Simulation summary

GaIn<sub>2</sub>N<sub>3</sub> (P3m1) by PET-OMat-S (machine-learned potential) => mean lattice thermal conductivity at 300 K 54.44 W/(m K), lattice thermal conductivity across the c axis at 300 K 55.75 W/(m K), lattice thermal conductivity along the c axis at 300 K 51.81 W/(m K), mean lattice thermal conductivity at 300 K with a single isotope of each element 55.68 W/(m K)
BaP (Immm) by PET-OMat-S+D3(BJ) (machine-learned potential) => mean lattice thermal conductivity at 300 K 5.209 W/(m K), mean lattice thermal conductivity at 300 K with a single isotope of each element 5.226 W/(m K)
GaVO4 (Cmcm) by r2SCAN => mean lattice thermal conductivity at 300 K 13.31 W/(m K), mean lattice thermal conductivity at 300 K with a single isotope of each element 13.39 W/(m K)
BGa<sub>2</sub>N<sub>2</sub>P (Imm2), +1% uniaxial strain parallel to [001] by PET-MAD-S 1.6 (machine-learned potential) => mean lattice thermal conductivity at 300 K 74.29 W/(m K), mean lattice thermal conductivity at 300 K with a single isotope of each element 80.02 W/(m K)
ordered Mg<sub>0.4</sub>Cd<sub>0.2</sub>Zn<sub>0.4</sub>O (R-3m), +0.75% uniaxial strain parallel to [1-100] by PET-MAD-S 1.6 (machine-learned potential) (remark: doubtful: the result may have an error that comes from the set-up or the analysis) => mean lattice thermal conductivity at 300 K 5.949 W/(m K), lattice thermal conductivity across the c axis at 300 K 6.681 W/(m K), lattice thermal conductivity along the c axis at 300 K 4.484 W/(m K), mean lattice thermal conductivity at 300 K with a single isotope of each element 6.039 W/(m K)
NaS<sub>2</sub>Sc (R-3m) by r2SCAN => mean lattice thermal conductivity at 300 K 6.978 W/(m K), lattice thermal conductivity across the c axis at 300 K 8.773 W/(m K), lattice thermal conductivity along the c axis at 300 K 3.388 W/(m K), mean lattice thermal conductivity at 300 K with a single isotope of each element 7.019 W/(m K)
MgMoN<sub>2</sub> (P6<sub>3</sub>/mmc) by PET-OMat-S+D3(BJ) (machine-learned potential) => mean lattice thermal conductivity at 300 K 63.64 W/(m K), lattice thermal conductivity across the c axis at 300 K 79.86 W/(m K), lattice thermal conductivity along the c axis at 300 K 31.19 W/(m K), mean lattice thermal conductivity at 300 K with a single isotope of each element 79.88 W/(m K)
ordered AgGa<sub>0.5</sub>Al<sub>0.5</sub>S<sub>2</sub> (I-4) by r2SCAN (remark: doubtful) => mean lattice thermal conductivity at 300 K 1.177 W/(m K), lattice thermal conductivity across the c axis at 300 K 1.289 W/(m K), mean lattice thermal conductivity at 300 K with a single isotope of each element 1.180 W/(m K)